crystal	symmetry	theory	D(E) averaged from about 0.4 eV below to about 0.4 eV above EF [states/eV per atom]
BiCa2Pd3	#166	PBEsol	0.463